Calculated properties

DFT-r2SCAN predicts that GdMnAl4 in Pmma (remark: metallic, and in good metals electrons carry most of the heat) has a Debye mean of the sound speeds of 3.99 km/s, a highest sound speed in any direction of 6.26 km/s, a lowest sound speed in any direction of 3.17 km/s, an acoustic impedance of a polycrystal of 29.3 MRayl and a least lattice thermal conductivity at 300 K by Cahill's model of 0.94 W/(m K).